At the r²SCAN + one-dimensional multiphonon theory with HSE06 coupling level, Ga-site Nb in wurtzite GaN (μ_tot(q = +2) = 0 μB, μ_tot(q = +1) = 1 μB) (remark: other routes probably dominate; such values missed their lab check badly, and real capture can be far faster) shows a direct multiphonon electron capture cross-section at 300 K, charge state +2 of 4.1e-17 cm² and a direct nonradiative multiphonon hole capture cross section at T = 300 K, initial charge state +1 of 1.4e-24 cm².
At the DD-r²SCAN + one-dimensional multiphonon theory with HSE06 coupling level, an As vacancy in zinc-blende GaAs (F-43m) (μ_tot(q = +1) = 0 μB, μ_tot(q = 0) = 1 μB) (remark: one charge is never the lowest (negative U); such values missed their lab check badly, and real capture can be far faster) shows a direct multiphonon electron capture cross-section at 300 K, charge state +1 of 1.3e-14 cm² and a direct nonradiative multiphonon hole capture cross section at T = 300 K, initial charge state 0 of 5.5e-20 cm².
According to DD-r²SCAN + one-dimensional multiphonon theory with HSE06 coupling, Si-site Al in quartz (SiO2) (P3_221) (μ_tot(q = +1) = 2 μB, μ_tot(q = 0) = 1 μB) (remark: the carrier changes its orbital on the way; from an extrapolated curve; such values missed their lab check badly, and real capture can be far faster) has a direct nonradiative multiphonon hole capture cross section at T = 300 K, initial charge state 0 of 8.5e-15 cm².
At the r²SCAN + one-dimensional multiphonon theory with HSE06 coupling level, Ge on Si's site next to a vacancy of Si in diamond cubic Si (Fd-3m) (net spin 1 μB at charge -1 and 0 μB at charge -2, in a metastable form at charge -1) (remark: one vibration describes it poorly; one charge would lose its carrier to a band; such values missed their lab check badly, and real capture can be far faster) shows a direct multiphonon electron capture cross-section at 300 K, charge state -1 of 6.6e-19 cm².
According to HISS + one-dimensional multiphonon theory with HSE06 coupling, Hf on Al's site in alpha-Al2O3 (R-3c) (net spin 0 μB at charge -1 and 1 μB at charge -2) (remark: depends on where the coupling is taken; such values missed their lab check badly, and real capture can be far faster) has a direct multiphonon electron capture cross-section at 300 K, charge state -1 of 3.9e-19 cm².
According to r²SCAN + one-dimensional multiphonon theory with HSE06 coupling, Hf-site Rh in m-HfO2 (μ_tot(q = 0) = 1 μB, μ_tot(q = -1) = 0 μB) (remark: the host also self-traps holes; from an extrapolated curve; other routes probably dominate; such values missed their lab check badly, and real capture can be far faster) has a direct nonradiative multiphonon hole capture cross section at T = 300 K, initial charge state -1 of 6.3e-16 cm².
At the r²SCAN + one-dimensional multiphonon theory with HSE06 coupling level, a N-on-Si antisite in β-Si3N4 (μ_tot(q = -1) = 0 μB, μ_tot(q = -2) = 1 μB) (remark: depends on where the coupling is taken; such values missed their lab check badly, and real capture can be far faster) shows a direct multiphonon electron capture cross-section at 300 K, charge state -1 of 5.6e-23 cm².
According to r²SCAN + one-dimensional multiphonon theory with HSE06 coupling, Si-site Re in 4H-SiC (Si(k) site, total magnetization 1 μ_B (q = +2) and 2 μ_B (q = +1)) (remark: one charge would lose its carrier to a band; such values missed their lab check badly, and real capture can be far faster) has a direct nonradiative multiphonon hole capture cross section at T = 300 K, initial charge state +1 of 2.1e-20 cm².
According to HISS + one-dimensional multiphonon theory with HSE06 coupling, a Zr vacancy in baddeleyite (ZrO2) (M_tot = 1 μ_B at q = -1, M_tot = 0 μ_B at q = -2, metastable state at q = -1) (remark: one charge is never the lowest (negative U); the host also self-traps holes; from an extrapolated curve; near or past the s-wave limit, so it only shows fast capture; such values missed their lab check badly, and real capture can be far faster) has a direct nonradiative multiphonon hole capture cross section at T = 300 K, initial charge state -2 of 2.4e-15 cm².
At the r²SCAN + one-dimensional multiphonon theory with HSE06 coupling level, Si-site Al in sinoite (Si2N2O) (μ_tot(q = 0) = 1 μB, μ_tot(q = -1) = 0 μB) (remark: from an extrapolated curve; near or past the s-wave limit, so it only shows fast capture; such values missed their lab check badly, and real capture can be far faster) shows a direct nonradiative multiphonon hole capture cross section at T = 300 K, initial charge state -1 of 1.7e-12 cm².
According to r²SCAN + one-dimensional multiphonon theory with HSE06 coupling, interstitial N in β-Ga2O3 (μ_tot(q = +4) = 1 μB, μ_tot(q = +3) = 0 μB) (remark: the same atoms are lower as another defect; one charge would lose its carrier to a band; from an extrapolated curve; other routes probably dominate; such values missed their lab check badly, and real capture can be far faster) has a direct multiphonon electron capture cross-section at 300 K, charge state +4 of 9.2e-18 cm².
At the r²SCAN + one-dimensional multiphonon theory with HSE06 coupling level, an O vacancy in ZnGaInO4 (P2/m) (cations ordered, O site, first shell of 3 In + 1 Zn with mean distance 2.12 Å, m_tot = 1 μB at q = +1 and 0 μB at q = 0, metastable (not lowest-energy) state at q = 0) (remark: one charge is never the lowest (negative U); one vibration describes it poorly; near or past the s-wave limit, so it only shows fast capture; such values missed their lab check badly, and real capture can be far faster) shows a direct multiphonon electron capture cross-section at 300 K, charge state +1 of 1.5e-13 cm².